Calculated properties

compound; symmetry; system; functional; remark; result
InGa4AsBi4; R3m, No. 160; -; r2SCAN; -; average DOS within approximately ±0.2 eV of the Fermi level 0.103 states/eV per atom
SrGe2BrCl5; Cm, No. 8; -; HSE06; doubtful; directional harmonic mean hole mass ⟨1/mh*⟩⁻¹ 1.642 mₑ
Co5Al4Ge; P4/mmm; -; MACE-MPA-0 (machine-learned potential); -; bulk modulus 192 GPa
intermetallic Mn2InAl; P4/mmm, No. 123; at the lattice parameters of Mn2InGa; PBEsol+SOC; -; "average DOS within approximately ±0.2 eV of the Fermi level 0.435 states/eV per atom; largest local spin magnetic moment μ_spin 2.450 μ_B; maximum on-site orbital magnetic moment (absolute value) 0.022 μ_B"
Ga2Al2P3Sb; P3m1; -; PET-OMAD-S (machine-learned potential); without LO-TO splitting; highest-frequency Γ mode without LO–TO splitting 424 cm^-1
intermetallic Pd2PtAg; P4/mmm, No. 123; -; EAM (force field); -; lowest ω_opt(Γ) (< 0 if imaginary) 78.06 cm^-1
Na2YCuI5Br; P1, No. 1; -; PBEsol; -; atomic volume 35.5 Å³/atom
Pb5SSe2Te2; R-3m; -; PBEsol; without LO-TO splitting; highest-frequency Γ mode without LO–TO splitting 194 cm^-1